1. Pb2Ge3C (space group Cm), at 8 GPa: mTASK density of states within about 0.2 eV of the Fermi level 0.061 states/eV per atom
2. CCr2Ga MAX phase, -3% biaxial strain in the (0001) plane, other dimensions held: LDA density of states within about 0.2 eV of the Fermi level 0.699 states/eV per atom
3. Ag2CTa2 (space group #166): BEEF-vdW density of states within about 0.2 eV of the Fermi level 0.554 states/eV per atom
4. L10 RhV, +2% uniaxial strain along [100]: optB88-vdW density of states within about 0.2 eV of the Fermi level 1.163 states/eV per atom, mean Fermi velocity 4.156 10⁵ m/s, energy relative to the unstrained cell 4.751 meV/atom, uniaxial stress, positive in tension 5.554 GPa
5. BaMgAgGa (space group R3m), at 6 GPa: HSE06 density of states within about 0.2 eV of the Fermi level 0.474 states/eV per atom, mean Fermi velocity 4.123 10⁵ m/s
6. γ-N3Nb4 (space group #139), +0.75% uniaxial strain along [110]: PBEsol density of states within about 0.2 eV of the Fermi level 0.409 states/eV per atom, energy relative to the unstrained cell 0.682 meV/atom, uniaxial stress, positive in tension 2.687 GPa
7. F6HfNb (space group #225): LDA density of states within about 0.2 eV of the Fermi level 1.260 states/eV per atom
8. Ni5PdPt4 (space group #123): LDA density of states within about 0.2 eV of the Fermi level 1.695 states/eV per atom, spin polarisation near the Fermi level -34.44 %, shear modulus (Hill average) 99.44 GPa, Young's modulus (Hill average) 263.8 GPa, elastic constant C11 420.0 GPa, elastic constant C12 173.6 GPa